Computed values

Formula, Symmetry, Case, Theory, ΔE_sub [eV]
InNb₃, "P4/mmm, No. 123", "mercury-on-indium substitution, substitution level 1/8", SevenNet-0 (machine-learned potential), 0.54